Computed values

With r²SCAN, we obtain for an O atom (bonded to 2 In and 2 Zn; 3.70 Å from the defect) at an O vacancy (charge 0; the missing O was bonded to 1 In and 2 Zn; nearest metals Zn at 1.9 Å, In at 1.9 Å, Zn at 2.3 Å, Ga at 2.8 Å and Ga at 3.0 Å) in InGaZnO4 (amorphous) (remark: such values missed their lab check; a learned potential made the glass) a ¹⁷O quadrupolar coupling constant C_Q of 3.24 MHz and an asymmetry ηQ of the quadrupole coupling tensor of 0.21. Calculations on SiH3(NiPr2) on hydroxyl-covered rutile SnO2 (110) with μ1-OH and bridging OH densities of 4.7 and 4.7 nm⁻², respectively (coverage 0.78 per nm², intact) with r²SCAN+rVV10 (remark: at best metastable, as a reacted form is lower in r2SCAN+rVV10) yield a net Bader charge of the adsorbate of 0.05 e and an E_vac(after adsorption) − E_vac(before adsorption) of -0.29 eV. With r²SCAN, we obtain for silver interstitial in amorphous W2C (relaxed from the largest voids, mean over sites) (remark: not checked against measurements; a learned potential made the glass; the glass settled further at some sites) a solution energy relative to bulk Ag of 2.57 eV. Calculations on the reaction Hf(NMe2)4 → Hf(NMe2)3* + NMe2* (Hf(NMe2)4 = tetrakis(dimethylamido)hafnium) on clean Mo(110) (1.12 nm² cell) with r²SCAN+rVV10 (remark: this method missed its lab check on barriers; a higher saddle may lie on the way) yield an activation energy Ea referenced to the adsorbed state of 0.52 eV and an energy of the transition state with respect to the separated reactants of -3.20 eV. Calculations on the reaction CH3NCH2* → CH3NCH* + H* on Co(0001) with optB88-vdW//rev-vdW-DF2 (remark: the same calculation in rev-vdW-DF2 missed its lab check) yield an activation barrier relative to the adsorbed reactant of 0.20 eV and an ETS − E(gas-phase reactant) of -1.19 eV. Calculations on the reaction Mo(CO)6 → Mo(CO)5* + CO at a full inhibitor layer of ethanol (bound by EtOH + OH* → C2H5O* + H2O; 5.4 per nm²), less one molecule per cell, on OH-terminated amorphous Al2O3 (7.2 OH nm⁻²) (1.11 nm² cell) with optB88-vdW//r²SCAN+rVV10 (remark: not checked against measurements; one patch of a glass that a learned potential made; the separated products may be too high; the slab has a lower form) yield a reaction energy to the fully separated products, referenced to the separated reactants of 1.92 eV. Calculations on an O atom (bonded to 4 Zn at 1.91 to 2.08 Å) in a-InGaZnO (In:Ga:Zn = 1:3:6) (defect-free, quenched sample 1) with r²SCAN with semicore states (remark: such values missed their lab check; a learned potential made the glass) yield a ¹⁷O quadrupolar coupling constant C_Q of 3.13 MHz. Calculations on an O atom (bonded to 3 Ga at 1.83 to 2.11 Å) in amorphous Ga2O3 (defect-free, quenched sample 1) with LAK on r²SCAN geometries (remark: such values missed their lab check; a learned potential made the glass) yield a ¹⁷O quadrupolar coupling constant C_Q of 4.60 MHz. With r²SCAN+rVV10, we obtain for the band of the bend of OH bonded to Si (the highest in wavenumber of 3 such; one mode per cell) at the reacting site after the step O-H* + SiMe3Cl → O-SiMe3* + HCl on amorphous SiO2 surface with 4.1 OH groups per nm² (1.5 nm² cell) (remark: not checked against measurements; one small patch, and a learned potential made the glass; the product may have lower forms) an IR intensity per cell from the dynamic dipole normal to the surface of 48 km/mol. Calculations on CH2CCH* dissociation to CH2CC* + H* over ε-TaN(10-11) with N termination with harmonic transition-state theory on optB88-vdW//rev-vdW-DF2 (remark: the same calculation in rev-vdW-DF2 missed its lab check on barriers) yield a log10(kf/s⁻¹) at 200 °C of 3.2, a log10(kf/s⁻¹) at 300 °C of 4.9, a log10(kf/s⁻¹) at 400 °C of 6.2 and a log10 kb (s⁻¹ per site, unit coverages) at 300 °C of 4.0. Calculations on AlH(CH3)F on the Al/Ir-terminated (110) surface of IrAl with RPBE//rev-vdW-DF2 (remark: the same calculation in rev-vdW-DF2 missed its lab check on binding energies; a bond is so stretched that an adsorbate may be little more than its pieces) yield a harmonic-oscillator adsorption free energy at 10 Pa, 200 °C of -1.15 eV, a harmonic-oscillator adsorption free energy at 10 Pa, 300 °C of -0.88 eV and a harmonic-oscillator adsorption free energy at 10 Pa, 400 °C of -0.61 eV. Calculations on an isolated neutral P–Tc atom pair (lowest electronic state found, relative to the separate atoms) with scalar-relativistic r²SCAN (remark: not checked against measurements) yield an energy relative to the separated atoms at R = 0.2 Å of 11592.2 eV, an energy relative to the separated atoms at R = 0.25 Å of 7097.2 eV, an energy relative to the separated atoms at R = 0.3 Å of 4656.3 eV, an energy relative to the separated atoms at R = 0.35 Å of 3239.9 eV, an energy relative to the separated atoms at R = 0.4 Å of 2313.4 eV and an energy relative to the separated atoms at R = 0.45 Å of 1651.1 eV. Calculations on a Zn atom (neighbours O at 1.87, 1.91, 1.96 and 2.12 Å; nearest metal In at 3.01 Å; 2.76 Å from the defect) at interstitial H (charge +1; as a hydroxyl; nearest metals In at 2.5 Å, In at 2.6 Å, Zn at 2.8 Å, In at 3.1 Å and Ga at 3.3 Å) in a-InGaZnO (In:Ga:Zn = 10:1:1) with LAK ΔSCF on r²SCAN geometries (remark: not checked against measurements; a learned potential made the glass; without the cell's charged background, about 0.2 eV higher per unit of positive charge) yield a Zn 2p core-level shift (CLS) from the mean Zn binding energy in the pristine film of 0.37 eV. Calculations on the reaction SiH3CH3(g) + H* → SiH2CH3* + H2(g) (exchange with a surface group; the two bonds swap partners) at a surface Si atom on hydrogen-terminated Si(001)-2×1 surface (2.36 nm² cell) with transition-state theory on HSE06-D3(BJ)//r²SCAN+rVV10 with a ωB97M-V cluster correction (remark: not checked against measurements) yield a lg(k/s⁻¹) for passage over the barrier from the adsorbed state at 800 °C of -0.1. Calculations on an O atom (in C3H5O2; bonded to C, and to Hf of the surface; one of 2 alike) of reacted EtCOOH (split into C3H5O2 (on Hf) and H (on O)) on hydroxylated monoclinic HfO2(-111) surface (2.3 terminal OH/nm², 2.3 bridging OH/nm²) (coverage 0.76 per nm²) with HSE06 ΔSCF on r²SCAN+rVV10 geometries (remark: its lab check passed, but had no case like this; other products may be lower) yield an O 1s binding energy (referenced to the vacuum level of the adsorbate-free surface, calibrated to one measured line) of 537.10 eV and an O 1s relative binding energy (substrate line set to zero) of 1.91 eV. With GGA-PBEsol, we obtain for Ta on Rh's site at the 1/2⟨110⟩ 60° dislocation in metallic rhodium (Rh) in Fm-3m (Burgers vector 1/2⟨110⟩, line along ⟨110⟩, glide plane (111), one defect per 8.0 Å of line) (remark: the same calculation in r2SCAN missed its lab check in other metals) a segregation energy to the dislocation, sign chosen so that positive means attraction of 0.43 eV. With ωB97M(2)//PBE0-D3(BJ), we obtain for the gas-phase reaction Pb(OtBu)2 → Pb(OH)(OtBu) + Me2C=CH2 (remark: not checked against measurements) a ΔH^‡(298 K), single step of 241.0 kJ/mol. With LAK on r²SCAN geometries, we obtain for a Zn atom (bonded to 5 O; 3.99 Å from the defect) at interstitial H (charge -1; as a hydroxyl; nearest metals Zn at 2.6 Å, Zn at 2.6 Å, Ga at 2.6 Å, Ga at 2.6 Å and In at 2.9 Å) in a-InGaZnO (In:Ga:Zn = 1:1:2) (remark: such values missed their lab check; a learned potential made the glass; metals trap two of the electrons, and in HSE06 such forms are almost never as stable as charge +1; includes a lasting rearrangement of the glass) a C_Q(⁶⁷Zn) of 23.4 MHz. With scalar-relativistic r²SCAN, we obtain for an isolated pair of neutral Sr and Lu atoms (lowest electronic state found, relative to the separate atoms) (remark: not checked against measurements) an energy relative to the separated atoms at R = 1.4 Å of 43.09 eV, an energy relative to the separated atoms at R = 1.5 Å of 29.58 eV, an energy relative to the separated atoms at R = 1.6 Å of 20.42 eV, an energy relative to the separated atoms at R = 1.8 Å of 9.983 eV, an energy relative to the separated atoms at R = 2 Å of 5.133 eV and an energy relative to the separated atoms at R = 2.2 Å of 2.561 eV. With r²SCAN, we obtain for carbon diffusion along the (10-12)[1-210] symmetric tilt grain boundary in hexagonal close-packed ruthenium (remark: this method missed its lab check) an E_seg relative to the most stable bulk Ru site (negative = bound) of -0.82 eV. With rev-vdW-DF2, we obtain for a substitutional Cl impurity at a lattice site 4.1 Å beneath the (111) surface of Cu a Δz of Cl from the topmost clean-surface atoms (positive outward) of -4.29 Å, a distance of Cl from the ideal lattice position of 0.14 Å, a nearest Cl–Cu separation of 2.51 Å, a Cl Bader charge of -0.55 e and a maximum atomic displacement d_max in the host of 0.11 Å. Calculations on an In atom (neighbours O at 2.08, 2.09, 2.15, 2.20 and 2.32 Å; nearest metal Zn at 2.99 Å; 4.6 Å from the defect) at an O vacancy (charge +1; the missing O was bonded to 2 In and 2 Zn; nearest metals In at 1.8 Å, Zn at 1.8 Å, Zn at 2.4 Å, In at 2.4 Å and Zn at 3.7 Å) in amorphous In-Ga-Zn oxide (In:Ga:Zn = 2:1:3) with HSE06 on r²SCAN geometries (remark: not checked against measurements; a learned potential made the glass; it may ionize in a larger cell; this method's Ga and In couplings were 30 to 70% too small in two measured radicals; the isotropic part lacks core polarization; this form is never the stable one in HSE06) yield an a_iso(¹¹⁵In) of 133 MHz, a ¹¹⁵In HFCC (smallest-magnitude principal component) of 130 MHz, a second-strongest principal hyperfine coupling to the indium-115 nucleus of 131 MHz and a ¹¹⁵In HFCC (largest-magnitude principal component) of 138 MHz. Calculations on the surface reaction CCCC_ads → CCC_ads + C_ads at the Al/Rh-terminated (110) surface of RhAl with optB88-vdW//rev-vdW-DF2 (remark: not checked against measurements) yield a reaction energy with each species adsorbed separately of 1.29 eV. Calculations on trihydrido(trimethylamine)aluminium adsorbed on amorphous Si3N4, surface groups: 4.3 NH2/nm² + 4.3 NH/nm² (1.16 nm² cell) with transition-state theory on optB88-vdW//r²SCAN+rVV10 (remark: not checked against measurements; one patch of a glass that a learned potential made; the slab has a lower form) yield an Arrhenius Ea for molecular desorption at 250 °C of 1.03 eV, a log10[k_des,mol (s⁻¹)] at 150 °C of 5.2, a log10[k_des,mol (s⁻¹)] at 250 °C of 7.6, a log10[k_des,mol (s⁻¹)] at 350 °C of 9.2 and a log10[k_des,mol (s⁻¹)] at 450 °C of 10.3. Calculations on polar orthorhombic ZrO2 (space group 29) with cation-site Ca at 3.12% and compensating O vacancies on 1.56% of the O sublattice ((001) film at 0% biaxial strain, one quasi-random Zr31CaO63 cell, single domain, axis 1 the long one and 3 along the polarization as counted from fluorite) with r²SCAN+rVV10 (remark: not checked against measurements) yield an elastic constant C44 of 83 GPa, an elastic constant C55 of 81 GPa and an elastic constant C66 of 114 GPa. With HSE06 ΔSCF, we obtain for an Al atom (bonded to 4 O at 1.76 to 1.91 Å and 1 F at 2.02 Å; bonded to the added F; 2.0 Å into the amorphous Al2O3 from the interface) at an O vacancy with added F (charge +1; 0.3 Å into the amorphous Al2O3 from the interface) in a stack of amorphous Al2O3 on amorphous SiO2 (remark: atoms' shifts narrowly missed their lab check; one small model of the interface; includes a wider rearrangement of the stack; the frozen core made Al's shifts 12% off in test molecules) an Al 2p chemical shift relative to the same atom in the absence of the defect of 1.69 eV. Calculations on randomly placed interstitial N atoms in iridium (Ir) in Fm-3m (12.0 per 100 lattice sites) with GGA-PBEsol yield a root-mean-square displacement of atoms from their ideal lattice positions of 0.19 Å, a largest principal strain against the perfect crystal at equal volume (in any cell, uncertain by up to 2 points) of 0.5 % and a mean coordination number (CN) of an interstitial with Ir atoms of 4. With scalar-relativistic r²SCAN, we obtain for an isolated neutral Mo–Pd atom pair (lowest electronic state found) an energy of the highest occupied orbital at an internuclear distance of 0.7 Å of -4.35 eV, an energy of the highest occupied orbital at an internuclear distance of 0.8 Å of -3.86 eV, an energy of the highest occupied orbital at an internuclear distance of 0.9 Å of -4.25 eV, an energy of the highest occupied orbital at an internuclear distance of 1 Å of -4.22 eV, an energy of the highest occupied orbital at an internuclear distance of 1.1 Å of -4.16 eV and an energy of the highest occupied orbital at an internuclear distance of 1.2 Å of -3.61 eV.